DFT results

formula & space group & method & remark & energy of mixing from CdZnTe2 and CdZnSe2 in the R3m structure [meV/atom] \\
\hline
Cd$_2$Zn$_2$TeSe$_3$ & R3m & Stillinger-Weber (force field) & doubtful: the cell and its end members may not have kept one structure & 36.97 \\